Simulation summary

RPBE//r²SCAN+rVV10 predicts that the reaction O-H* + SiMe3(NMe2) → O-SiMe2(NMe2)* + CH4 (first ligand exchange) on α-cristobalite SiO2(101) surface with a single-silanol density of 4.9 nm⁻² (lateral cell area of 1.63 nm²) (remark: r2SCAN+rVV10 missed its lab check on barriers; a higher saddle may lie on the way) has an activation barrier (from the adsorbed state) of 1.99 eV, a transition-state energy (relative to the separated reactants) of 2.00 eV and a reverse barrier (from the adsorbed products) of 2.90 eV.